Q: What does rev-vdW-DF2 give for the reaction Cu(P(CH3)3)* → Cu* + P(CH3)3* on Al/Cu-terminated θ-CuAl2(101)?
A: The Cu-P separation at the saddle point for the dissociating bond is 2.63 angstrom, the ν_imag of the transition state (magnitude, slab frozen) is 77 cm⁻¹, the net Bader charge of the adsorbate at the transition state is -0.65 e and the zero-point energy correction to the forward activation energy is -0.02 eV.